Cu2NiSn (space group F-43m, No. 216), under 10 GPa | PBE | lattice constant a 5.940 Å | density 9.650 g/cm³ | mean distance to the nearest neighbour 2.572 Å
PtPdNi2Ge4 (space group Pm), +1% biaxial strain in the (001) plane | r²SCAN | lattice constant a 5.596 Å | lattice constant b 3.598 Å | lattice constant c 5.974 Å | density 9.794 g/cm³ | mean distance to the nearest neighbour 2.423 Å | shortest distance from Pt to its first shell of neighbours 2.415 Å
HgZnS2 (space group P3m1) | r²SCAN | lattice constant a 3.970 Å | lattice constant c 19.88 Å | density 6.060 g/cm³ | mean distance to the nearest neighbour 2.397 Å | shortest distance from Zn to its first shell of neighbours 2.314 Å | longest distance from Zn to its first shell of neighbours 2.401 Å
CrAu4 (space group I4/m, No. 87) | PBE | lattice constant a 6.525 Å | lattice constant c 4.085 Å | density 16.04 g/cm³ | mean distance to the nearest neighbour 2.878 Å | shortest distance from Cr to its first shell of neighbours 2.892 Å | longest distance from Cr to its first shell of neighbours 2.915 Å